Computed values

We ran AM05 on GeHfO2S in P4/mmm and found that its volume is 16.4 Å³ per atom.
When a 2D form of cadmium bromide is calculated with PBE, the lowest optical phonon at the zone centre (negative if imaginary) is 69.01 cm⁻¹.